First-principles data

indium substituted for titanium at the head-to-tail 90° (101) domain boundary in tetragonal PbTiO3, one defect per 89 Å² of domain wall, in charge state -1, at reduced coordinates (0.5, 0.5, 0.5) of the nonpolar parent cell by r²SCAN+rVV10 (remark: not checked against measurements; the periodic cell distorts the wall's potential step; uncorrected for its images' field, which can attract the wall; a lower bound) -> overall migration barrier of the domain wall past the defect in the easier direction 0.171 eV, ΔE_barrier for the DW to pass the defect, overall, harder direction 0.171 eV
B_Al–Sc_Al complex at a (21-30)-oriented 180° domain wall in wurtzite-phase AlN, IDB* inversion domain boundary, kinks every 2½ unit cells, wall step by motion of these kinks, defect charge 0, positions (0.333, 0.667, 0) and (-0.667, -0.333, 0) in units of the nonpolar parent's lattice vectors, 1 defect per 82 Å² of wall by PBEsol on r²SCAN+rVV10 geometries (remark: not checked against measurements) -> overall migration barrier of the domain wall past the defect in the easier direction 1.180 eV, ΔE_barrier for the DW to pass the defect, overall, harder direction 1.180 eV, ΔE‡ for motion of the undefected domain wall, same area of wall 0.940 eV
N_O point defect in Pca21-Hf0.5Zr0.5O2, located at the 90° domain wall (head-to-tail configuration, wall plane (011)), a twin that exchanges b and c, by the operation (a,c,b), cations ordered in planes that alternate along a, charge -1, defect at (0.25, 0.75, 0.75) of the non-polar parent's cell, 3-fold O site, one defect per 75 Å² of wall, wall moving with oxygen staying in its cation tetrahedron by LDA on r²SCAN+rVV10 geometries (remark: not checked against measurements; the periodic cell distorts the wall's potential step; the wall slides freely from some places; uncorrected for its images' field, which can attract the wall) -> overall migration barrier of the domain wall past the defect in the easier direction 0.218 eV, ΔE_barrier for the DW to pass the defect, overall, harder direction 0.242 eV
Si(Hf) substitutional point defect at the 180° domain wall with (110) wall plane in FE orthorhombic Pca2_1 Hf0.5Zr0.5O2, with the tetragonal pattern reversed and the polar layers in register, cations ordered in planes that alternate along c, charge 0, defect at (0, 0, 0) of the non-polar parent's cell, one defect per 74 Å² of wall, wall moving with oxygen crossing the cation plane by PBEsol on r²SCAN+rVV10 geometries (remark: not checked against measurements; depends on the cell's width) -> overall migration barrier of the domain wall past the defect in the easier direction 0.731 eV, ΔE_barrier for the DW to pass the defect, overall, harder direction 0.906 eV, ΔE‡ for motion of the undefected domain wall, same area of wall 0.256 eV
interstitial O at the 180° domain wall on (010) in polar orthorhombic (Pca21) Hf0.5Zr0.5O2, opposite sign of tetragonal distortion in the two domains, no polar-layer offset, local Pbca structure, cations layered along [001], defect of charge -2 at fractional coordinates (0.5, 0, 1) of the paraelectric parent, wall area 53 Å² per defect, oxygen crosses the cation plane as the wall moves by LDA on r²SCAN+rVV10 geometries (remark: not checked against measurements; the defect partly reverses its neighbours; the defect changes its form as the wall passes; a layer can be half reversed, so the wall's places are only nominal; the extra O can hold its layer partly reversed; a lower path may be missing; uncorrected for its images' field, which can attract the wall) -> overall migration barrier of the domain wall past the defect in the easier direction 0.986 eV, ΔE_barrier for the DW to pass the defect, overall, harder direction 1.000 eV
vacancy of O at the head-to-tail 90° domain wall on (011) in polar orthorhombic (Pca21) HfO2, a twin that exchanges b and c, by the operation (a,c,b), charge 0, defect at (0.25, 0.75, 0.75) of the non-polar parent's cell, 3-fold O site, one defect per 74 Å² of wall, wall moving with oxygen staying in its cation tetrahedron by r²SCAN on r²SCAN+rVV10 geometries (remark: not checked against measurements; the wall slides freely from some places) -> overall migration barrier of the domain wall past the defect in the easier direction 0.324 eV, ΔE_barrier for the DW to pass the defect, overall, harder direction 0.325 eV
Y(Hf) substitutional point defect at the 180° domain wall with (110) wall plane in FE orthorhombic Pca2_1 HfO2, with the tetragonal pattern reversed and the polar layers in register, charge -1, defect at (0, 0, 0) of the non-polar parent's cell, one defect per 73 Å² of wall, wall moving with oxygen crossing the cation plane by r²SCAN on r²SCAN+rVV10 geometries (remark: not checked against measurements; depends on the cell's width; uncorrected for its images' field, which can attract the wall) -> overall migration barrier of the domain wall past the defect in the easier direction 0.357 eV, ΔE_barrier for the DW to pass the defect, overall, harder direction 0.407 eV
Y in place of Zr paired with a vacancy of O at the 180° domain wall on (010) in polar orthorhombic (Pca21) ZrO2, with the tetragonal pattern kept and the polar layers in register, charge +1, defect at (0, 0, 0) and (-0.25, -0.25, -0.25) of the non-polar parent's cell, 3-fold O site, one defect per 54 Å² of wall, wall moving with oxygen staying in its cation tetrahedron by r²SCAN+rVV10 (remark: not checked against measurements; the defect's form is only metastable; the wall slides freely from some places; only estimated from the clean wall's barrier; uncorrected for its images' field, which can attract the wall) -> overall migration barrier of the domain wall past the defect in the easier direction 1.324 eV, ΔE_barrier for the DW to pass the defect, overall, harder direction 1.373 eV
wurtzite AlN with Sc on an Al site paired with a vacant N site at the 180° domain wall on (11-20), armchair inversion domain boundary, charge state +1, defect pair at (0.333, 0.667, 0) and (-0.333, 0.333, 0) in the nonpolar parent cell, wall area 107 Å² per pair, wall kept planar during motion by HSE06 on r²SCAN+rVV10 geometries (remark: not checked against measurements; uncorrected for its images' field, which can attract the wall) -> overall migration barrier of the domain wall past the defect in the easier direction 2.304 eV, ΔE_barrier for the DW to pass the defect, overall, harder direction 2.343 eV
Mg_Al–Hf_Al complex at a (21-30)-oriented 180° domain wall in wurtzite-phase AlN, IDB* inversion domain boundary, kinks every 2½ unit cells, wall step by motion of these kinks, defect charge 0, positions (0.333, 0.667, 0) and (-0.667, -0.333, 0) in units of the nonpolar parent's lattice vectors, 1 defect per 82 Å² of wall by r²SCAN on r²SCAN+rVV10 geometries (remark: not checked against measurements) -> overall migration barrier of the domain wall past the defect in the easier direction 1.161 eV, ΔE_barrier for the DW to pass the defect, overall, harder direction 1.200 eV, ΔE‡ for motion of the undefected domain wall, same area of wall 1.027 eV
Sr(Hf) substitutional point defect at the 180° domain wall with (010) wall plane in FE orthorhombic Pca2_1 HfO2, tetragonal mode in phase across the wall, in-register polar layers, -2 charge state, defect position (0, 0, 0) in nonpolar parent cell units, one defect every 53 Å² of wall, non-crossing wall motion (O within its cation tetrahedron) by LDA on r²SCAN+rVV10 geometries (remark: not checked against measurements; the wall slides freely from some places; uncorrected for its images' field, which can attract the wall) -> overall migration barrier of the domain wall past the defect in the easier direction 0.453 eV, ΔE_barrier for the DW to pass the defect, overall, harder direction 0.455 eV
Y_Hf point defect in Pca21-Hf0.5Zr0.5O2, located at the 90° domain wall (head-to-tail configuration, wall plane (011)), a twin that exchanges b and c, by the operation (a,c,b), cations ordered in planes that alternate along a, charge -1, defect at (0, 0, 0) of the non-polar parent's cell, one defect per 75 Å² of wall, wall moving with oxygen staying in its cation tetrahedron by HSE06 on r²SCAN+rVV10 geometries (remark: not checked against measurements; the periodic cell distorts the wall's potential step; uncorrected for its images' field, which can attract the wall) -> overall migration barrier of the domain wall past the defect in the easier direction 0.217 eV, ΔE_barrier for the DW to pass the defect, overall, harder direction 0.274 eV
wurtzite AlN with Mg on an Al site and O on an N site, paired, at the 180° domain wall on (21-30), IDB* inversion domain boundary, kinks every 2½ unit cells, wall step by motion of these kinks, defect charge 0, positions (0.333, 0.667, 0) and (-0.333, 0.333, 0) in units of the nonpolar parent's lattice vectors, 1 defect per 82 Å² of wall by PBEsol on r²SCAN+rVV10 geometries (remark: not checked against measurements) -> overall migration barrier of the domain wall past the defect in the easier direction 1.148 eV, ΔE_barrier for the DW to pass the defect, overall, harder direction 1.182 eV, ΔE‡ for motion of the undefected domain wall, same area of wall 0.940 eV
paired Sr_Hf and V_O at the 180° DW on (010) in o-Hf0.5Zr0.5O2 (Pca2_1), tetragonal distortion pattern retained, polar layers in registry, alternating cation planes along [001], q = 0, defect pair at fractional coordinates (0, 0, 0) and (0.25, -0.25, 0.25) of the nonpolar parent, 3-coordinate O site, 53 Å² of wall per pair, wall migration without oxygen leaving its cation tetrahedron by HSE06 on r²SCAN+rVV10 geometries (remark: not checked against measurements; the defect partly reverses its neighbours; the defect changes its form as the wall passes; a layer can be half reversed, so the wall's places are only nominal; the wall slides freely from some places; a lower form on the path isn't counted; a well on the path isn't counted; an upper bound) -> overall migration barrier of the domain wall past the defect in the easier direction 0.651 eV, ΔE_barrier for the DW to pass the defect, overall, harder direction 1.647 eV
wurtzite AlN with Sc on an Al site and O on an N site, paired, at the 180° domain wall on (10-10), zigzag IDB*, defect charge +1 e, positions (0.333, 0.667, 0) and (-0.333, 0.333, 0) in fractions of the non-polar parent unit cell, 1 defect/93 Å² of domain wall, wall constrained to stay flat while moving by HSE06 on r²SCAN+rVV10 geometries (remark: not checked against measurements; uncorrected for its images' field, which can attract the wall) -> overall migration barrier of the domain wall past the defect in the easier direction 3.278 eV, ΔE_barrier for the DW to pass the defect, overall, harder direction 3.308 eV
paired La_Hf and V_O at the 180° DW on (100) in o-HfO2 (Pca2_1), with the tetragonal pattern reversed and the polar layers in register, charge +1, defect at (0, 0, 0) and (0.25, -0.25, -0.25) of the non-polar parent's cell, 3-fold O site, one defect per 51 Å² of wall, wall moving with oxygen crossing the cation plane by r²SCAN on r²SCAN+rVV10 geometries (remark: not checked against measurements; the wall slides freely from some places; uncorrected for its images' field, which can attract the wall) -> overall migration barrier of the domain wall past the defect in the easier direction 1.110 eV, ΔE_barrier for the DW to pass the defect, overall, harder direction 1.403 eV
paired Al_Hf and V_O at the 180° DW on (010) in o-Hf0.5Zr0.5O2 (Pca2_1), tetragonal distortion pattern retained, polar layers in registry, alternating cation planes along [001], q = +1, defect pair at fractional coordinates (0, 0, 0) and (0.25, -0.25, 0.25) of the nonpolar parent, 3-coordinate O site, 53 Å² of wall per pair, wall migration without oxygen leaving its cation tetrahedron by LDA on r²SCAN+rVV10 geometries (remark: not checked against measurements; the defect partly reverses its neighbours; the wall slides freely from some places; only estimated from the clean wall's barrier; uncorrected for its images' field, which can attract the wall) -> overall migration barrier of the domain wall past the defect in the easier direction 0.409 eV, ΔE_barrier for the DW to pass the defect, overall, harder direction 1.093 eV
V_O at the 180° (100) domain wall in orthorhombic Pca2_1 ZrO2, DW type: tetragonal pattern conserved with no polar-layer offset, charge: +2, defect position in nonpolar parent cell: (0.25, 0.75, 0.25), site: 3-fold O, DW area per defect: 51 Å², DW motion: O stays in its cation tetrahedron by LDA on r²SCAN+rVV10 geometries (remark: not checked against measurements; the defect changes its form as the wall passes; a layer can be half reversed, so the wall's places are only nominal; the wall slides freely from some places; the fixed cell favours places midway through a step; depends on the cell's width; uncorrected for its images' field, which can attract the wall) -> overall migration barrier of the domain wall past the defect in the easier direction 0.752 eV, ΔE_barrier for the DW to pass the defect, overall, harder direction 0.757 eV
paired La_Zr and V_O at the 180° DW on (100) in o-ZrO2 (Pca2_1), with the tetragonal pattern reversed and the polar layers in register, charge +1, defect at (0, 0, 0) and (0.25, -0.25, -0.25) of the non-polar parent's cell, 3-fold O site, one defect per 51 Å² of wall, wall moving with oxygen crossing the cation plane by r²SCAN+rVV10 (remark: not checked against measurements; the wall slides freely from some places; uncorrected for its images' field, which can attract the wall) -> overall migration barrier of the domain wall past the defect in the easier direction 0.964 eV, ΔE_barrier for the DW to pass the defect, overall, harder direction 1.225 eV
Fe in place of Ti paired with a vacancy of O at the head-to-tail 90° domain wall on (101) in tetragonal PbTiO3, charge +1, defect at (0.5, 0.5, 0.5) and (0, 0.5, 0.5) of the non-polar parent's cell, one defect per 89 Å² of wall by r²SCAN on r²SCAN+rVV10 geometries (remark: not checked against measurements; the periodic cell distorts the wall's potential step; uncorrected for its images' field, which can attract the wall; a lower bound) -> overall migration barrier of the domain wall past the defect in the easier direction 0.177 eV, ΔE_barrier for the DW to pass the defect, overall, harder direction 0.313 eV
Al(Hf) substitutional point defect at the 180° domain wall with (100) wall plane in FE orthorhombic Pca2_1 HfO2, tetragonal mode in phase across the wall, in-register polar layers, -1 charge state, defect position (0.5, 0, 0.5) in nonpolar parent cell units, one defect every 51 Å² of wall, non-crossing wall motion (O within its cation tetrahedron) by r²SCAN on r²SCAN+rVV10 geometries (remark: not checked against measurements; the wall slides freely from some places; the fixed cell favours places midway through a step; depends on the cell's width; uncorrected for its images' field, which can attract the wall) -> overall migration barrier of the domain wall past the defect in the easier direction 0.812 eV, ΔE_barrier for the DW to pass the defect, overall, harder direction 0.816 eV
Al in place of Zr paired with a vacancy of O at the 180° domain wall on (010) in polar orthorhombic (Pca21) ZrO2, with the tetragonal pattern reversed and the polar layers in register, which is locally Pbca, charge +1, defect at (0, 0, 0) and (0.25, -0.25, -0.25) of the non-polar parent's cell, 3-fold O site, one defect per 54 Å² of wall, wall moving with oxygen crossing the cation plane by HSE06 on r²SCAN+rVV10 geometries (remark: not checked against measurements; the defect partly reverses its neighbours; a lower path may be missing; a well on the path isn't counted; uncorrected for its images' field, which can attract the wall) -> overall migration barrier of the domain wall past the defect in the easier direction 1.236 eV, ΔE_barrier for the DW to pass the defect, overall, harder direction 1.695 eV
Na in place of Pb at the head-to-tail 90° domain wall on (101) in tetragonal PbTiO3, charge -1, defect at (0, 0, 0) of the non-polar parent's cell, one defect per 89 Å² of wall by PBEsol on r²SCAN+rVV10 geometries (remark: not checked against measurements; the periodic cell distorts the wall's potential step; uncorrected for its images' field, which can attract the wall; a lower bound) -> overall migration barrier of the domain wall past the defect in the easier direction 0.108 eV, ΔE_barrier for the DW to pass the defect, overall, harder direction 0.143 eV
Si in place of Hf at the head-to-tail 90° domain wall on (011) in polar orthorhombic (Pca21) HfO2, a twin that exchanges b and c, by the operation (a,c,b), charge 0, defect at (0.5, 0.5, 0) of the non-polar parent's cell, one defect per 74 Å² of wall, wall moving with oxygen staying in its cation tetrahedron by HSE06 on r²SCAN+rVV10 geometries (remark: not checked against measurements; the wall slides freely from some places; only estimated from the clean wall's barrier) -> overall migration barrier of the domain wall past the defect in the easier direction 1.060 eV, ΔE_barrier for the DW to pass the defect, overall, harder direction 1.073 eV